1. HfSe₅ (Cmcm, #63), 2D form, number of layers: 1: BEEF-vdW heat of formation -0.6 eV/atom
2. Na2CdSnBr6 (R3), In substituting for Sn, 1 in 4: r²SCAN+rVV10 calculated maximum gap around the Fermi energy 1.058 eV, calculated gap between the highest occupied and lowest unoccupied levels 0.431 eV
3. Zn₃Se₂Te (I4̄m2, #119), As_Se center, 1 out of 10: HSE06 calculated maximum gap around the Fermi energy 1.988 eV, calculated gap between the highest occupied and lowest unoccupied levels 0.000 eV
4. Ga₂LaSr (P2₁/m, #11), (0 1 0) facet, 6.5 Å slab: PBEsol mean density of states in a window of roughly ±0.2 eV centred on EF 0.965 states/eV per atom
5. Al₉Cu₂Ni₂Pt₂ (P3̄m1, #164), v_Al⁰ center (next to 6 Al, 4 Cu and 1 Pt), 45-site supercell: HSE06 mean density of states in a window of roughly ±0.4 eV centred on EF 0.195 states/eV per atom
6. In₅N₃As₂ (R3̄m, #166), (112̄0) facet, 3.5 Å slab: PBEsol ionisation energy 5.0 eV
7. CaMg6La (P-6m2): r2SCAN mean density of states in a window of roughly ±0.4 eV centred on EF 0.700 states/eV per atom
8. Cu₂La₂O₅ (Pbam, #55), (1 0 0) facet, 8.1 Å slab: HSE03 calculated VBM–CBM gap 0.0 eV